First-principles data

Task: estimate the PBEsol result for In₂Au₃Mg (space group P-3m1) (on the lattice of MgRh3In2).
Answer: resistivity times mean free path, ρλ (along c) 9.923 10⁻¹⁶ Ω m²

Task: estimate the r2SCAN result for Au₃V₂Nb (space group P4/mmm) (on the lattice of NbV2Rh3).
Answer: resistivity times mean free path, ρλ (along c) 15.85 10⁻¹⁶ Ω m²

Task: estimate the r2SCAN result for Mg4CuSi (space group I422).
Answer: resistivity times mean free path, ρλ (along c) 12.18 10⁻¹⁶ Ω m²

Task: estimate the r2SCAN result for Lu₂S (space group P4/nmm).
Answer: resistivity times mean free path, ρλ (along c) 20.49 10⁻¹⁶ Ω m²

Q: What does r2SCAN give for Cu₃Au₂ (space group R-3m)?
A: The resistivity times mean free path, ρλ (along c) is 11.00 10⁻¹⁶ Ω m².

Q: What does r2SCAN give for InZnCa₄ (space group P4/mmm)?
A: The resistivity times mean free path, ρλ (along c) is 15.79 10⁻¹⁶ Ω m².

Q: What does BLYP give for LaMg₂Sr (space group P4/mmm)?
A: The resistivity times mean free path, ρλ (along c) is 33.44 10⁻¹⁶ Ω m².

Q: What does r2SCAN give for VTa₂C₂ (space group R-3m)?
A: The resistivity times mean free path, ρλ (along c) is 10.56 10⁻¹⁶ Ω m².

Task: estimate the r2SCAN result for NiZrSi (space group P4/nmm).
Answer: resistivity times mean free path, ρλ (along c) 36.75 10⁻¹⁶ Ω m²

Task: estimate the r2SCAN result for Cu₂AgMg₃ (space group P4/mmm).
Answer: resistivity times mean free path, ρλ (along c) 9.678 10⁻¹⁶ Ω m²

Task: estimate the PBEsol result for SnHfCu (space group P6₃mc).
Answer: resistivity times mean free path, ρλ (along c) 11.90 10⁻¹⁶ Ω m²

Q: What does vdW-DF2 give for GaSc₂YN (space group P4/mmm)?
A: The resistivity times mean free path, ρλ (along c) is 20.05 10⁻¹⁶ Ω m².

Task: estimate the PBEsol result for Ni₂PdPtSi₂ (space group P4mm) (+1.6% uniaxial strain along [001]).
Answer: resistivity times mean free path, ρλ (along c) 33.26 10⁻¹⁶ Ω m², energy relative to the unstrained cell 2.649 meV/atom and uniaxial stress, positive in tension 4.110 GPa

Q: What does r2SCAN give for HfCaP (space group P4/nmm)?
A: The resistivity times mean free path, ρλ (along c) is 281.0 10⁻¹⁶ Ω m².

Q: What does r2SCAN give for AgAu₅ (space group P4/mmm)?
A: The resistivity times mean free path, ρλ (along c) is 10.54 10⁻¹⁶ Ω m².

Task: estimate the PBEsol result for InLu₂ (space group P6₃/mmc).
Answer: resistivity times mean free path, ρλ (along c) 9.556 10⁻¹⁶ Ω m²